Calculated properties

| crystal | functional | remark | ΔrE for separately adsorbed species [eV] |
|---|---|---|---|
| NHNH(ads) → 2 NH(ads) on Mo(111) | optB88-vdW//rev-vdW-DF2 | not checked against measurements | -2.03 |